wurtzite Al0.67Sc0.33N with Y on 2.08% of the cation sites, stress-free, one quasi-random Al31Sc16YN48 cell
functional: HSE06 on r2SCAN+rVV10 geometries
remark: this method missed its lab check
theoretical E_gap (counting any defect levels): 4.55 eV

(Lu, Nb) co-doped monoclinic ZrO₂ (P21/c) with 12.5% Lu and 12.5% Nb on the cation sites, unstressed, disorder represented by a single Zr₂₄Lu₄Nb₄O₆₄ quasirandom cell
functional: HSE
remark: not checked against measurements
theoretical E_gap (counting any defect levels): 4.47 eV

anatase TiO2 with 4 interstitial H and 1 Ti vacancy in 8 formula units, lowest arrangement found, stress-free, space group P1
functional: DD-PBE0 on r2SCAN+rVV10 geometries
remark: not checked against measurements
theoretical E_gap: 3.73 eV

P42/nmc-phase Hf₀.₅Zr₀.₅O₂ whose cation sites are 12.5% Ga and whose O sites are 3.12% vacant, the vacancies compensating the dopant, film constrained in plane to the (111) net of the polar phase, biaxially strained by +2%, own lowest-energy orientation, alloy modeled by one Hf₁₄Zr₁₄Ga₄O₆₂ SQS
functional: HSE06 on r2SCAN+rVV10 geometries
remark: not checked against measurements; the tetragonal cell is distorted, and is tetragonal only on average
theoretical E_gap (counting any defect levels): 5.58 eV